When rhombohedral WS2 (at 1.5 GPa) is calculated with optB88-vdW, the lowest q = 0 optical phonon frequency ν_opt (minus sign if imaginary) is 289.6 cm⁻¹.
When ilmenite-type TiZnO3 is calculated with DFT-PBE, the lowest q = 0 optical phonon frequency ν_opt (minus sign if imaginary) is 126.9 cm⁻¹, the average ε_∞ is 5.793, the directionally averaged long-wavelength refractive index is 2.407 and the extraordinary minus ordinary refractive index is -0.247.
When a two-dimensional structure of WSe2 is calculated with optB88-vdW, the lowest q = 0 optical phonon frequency ν_opt (minus sign if imaginary) is 166.2 cm⁻¹.
When tetragonal Ru3Nb2Ta (space group P4/mmm) is calculated with SevenNet-0 (machine-learned potential), the lowest q = 0 optical phonon frequency ν_opt (minus sign if imaginary) is -39.93 cm⁻¹.